PET-OMAD-S (machine-learned potential) gives the (110) surface of SiS₂ (silicon disulfide) (Pna2₁, #33) (13.9 Å film) a surface energy of 0.57 J/m².